compound, case, functional, remark, result
amorphous SiO2 with 4.1 OH/nm², "reaction [C2H3O2]* + Mo(PhEt)2 → [C2H3O2]Mo(PhEt)* + PhEt (Mo(PhEt)2 = bis(ethylbenzene)molybdenum) at a full inhibitor layer of acetic acid (bound by AcOH + OH* → C2H3O2* + H2O; 3.4 per nm²), less one molecule per cell,, supercell area of 1.45 nm²", optB88-vdW//r2SCAN+rVV10, not checked against measurements; one patch of a glass that a learned potential made; the separated products may be too high; the slab has a lower form, "reaction energy to the fully separated products, referenced to the separated reactants 1.31 eV"
"amorphous Si2N2O substrate exposing 1.7 NH2, 3.4 OH and 3.4 NH sites per square nanometer", "reaction OH* + BuSH → SBu* + H2O (BuSH = butanethiol), supercell area of 1.18 nm²", HSE06-D3(BJ)//r2SCAN+rVV10, not checked against measurements; its edge-sharing tetrahedra may be unusually reactive; one patch of a glass that a learned potential made; the slab has a lower form, "reaction energy to the adsorbed products, relative to the separated reactants -0.53 eV; reaction energy to the fully separated products, referenced to the separated reactants 0.13 eV; gaseous product desorption energy 0.66 eV"
reaction Ta((CH3)3CN)(N(CH3)2)2* → Ta(N(CH3)2)2* + (CH3)3CN* on Al-terminated Al3Ta(110), -, RPBE//rev-vdW-DF2, this method puts whole depositions too far uphill, reaction energy for separately adsorbed reactants and products 0.52 eV
reaction Al(CH3CH(CH3)O)(N(CH3)2)2* → Al(N(CH3)2)2* + CH3CH(CH3)O* on Al-terminated Al3Ti(110), -, rev-vdW-DF2, this method puts whole depositions too far uphill, reaction energy for separately adsorbed reactants and products 0.01 eV